DFT results

Calculations on Ga3PSb2 (space group Imm2) with LDA yield an incompressibility of 65 GPa. Calculations on LiMnPO4 (space group No. 113) with PBE+U (remark: not the ground state) yield a total magnetic moment per atom of 0.71 μ_B/atom.